DFT results

Calculations on CeMnSi [P4/nmm] with r2SCAN yield a calculated density of 5.88 g/cm³, an energy above the convex hull of competing phases of -59 meV per atom, a cohesive energy per atom of 4.55 eV/atom and a density of states at the Fermi level of 0.36 per eV per atom.
With r2SCAN, we obtain for Mg7Nb18O36 [Pm] a calculated density of 5.65 g/cm³, an energy above the convex hull of competing phases of 77 meV per atom and a cohesive energy per atom of 6.45 eV/atom.
Calculations on Sc₆V₂₄C₂₅ [Cm] with r2SCAN yield a calculated density of 5.24 g/cm³, an energy above the convex hull of competing phases of 20 meV per atom, a cohesive energy per atom of 6.58 eV/atom and a density of states at the Fermi level of 0.37 per eV per atom.
With r²SCAN+U, we obtain for spinel zinc ferrite a calculated density of 5.31 g/cm³ and an energy above the convex hull of competing phases of 0 meV per atom. Experimentally, it has a density of 5.324 g/cm³ (spinel, X-ray density, synthetic).